Simulation summary

Q: What does r2SCAN meta-GGA give for the (001) facet of O<sub>6</sub>Re<sub>2</sub>Sc in P2<sub>1</sub>/c, No. 14 (terminated by O over O and Re)?
A: The displacement of surface oxygen atoms away from the middle of the slab is 0.14 angstrom.

Task: estimate the r2SCAN meta-GGA result for the (001) facet of RhSi<sub>2</sub>Y<sub>2</sub> in C2/m, No. 12 (terminated by Y over Si).
Answer: displacement of surface yttrium atoms away from the middle of the slab -0.02 angstrom

Q: What does r2SCAN+rVV10 give for the (110) surface of In2GeTe in I-42d (ending in In over GeTe)?
A: The displacement of surface indium atoms away from the middle of the slab is -0.60 angstrom.

Task: estimate the r2SCAN meta-GGA result for the (121) surface of YScS3 in Pnma (ending in S over 2 S, S and S).
Answer: displacement of surface sulfur atoms away from the middle of the slab 0.07 angstrom

Q: What does r2SCAN meta-GGA give for the (112) facet of B<sub>2</sub>NiW<sub>2</sub> in Immm, No. 71 (terminated by B over W)?
A: The displacement of surface boron atoms away from the middle of the slab is -0.06 angstrom.

Task: estimate the r2SCAN meta-GGA result for the (100) surface of ZrVP in Pnma (ending in P over V).
Answer: displacement of surface phosphorus atoms away from the middle of the slab -0.10 angstrom

Q: What does r2SCAN meta-GGA give for the (010) surface of PrCrB4 in Pbam (ending in 2 B over Pr)?
A: The displacement of surface boron atoms away from the middle of the slab is -0.18 angstrom.

Task: estimate the r2SCAN meta-GGA result for the (010) facet of HN<sub>2</sub>P in P2<sub>1</sub>2<sub>1</sub>2<sub>1</sub>, No. 19 (terminated by H over N and N).
Answer: displacement of surface hydrogen atoms away from the middle of the slab 0.55 angstrom